Calculations on Cr1 Li1 Te2 (space group P3̄m1) with r²SCAN+rVV10 yield a density of 5.65 g/cm³, an energy above competing phases of -20 meV/atom and a cohesive energy of 3.34 eV/atom. With r²SCAN, we obtain for Hg1 In1 K1 (space group Pnma) a density of 6.39 g/cm³, an energy above competing phases of 12 meV/atom, a cohesive energy of 1.50 eV/atom and a states at Fermi level of 0.29 per eV per atom.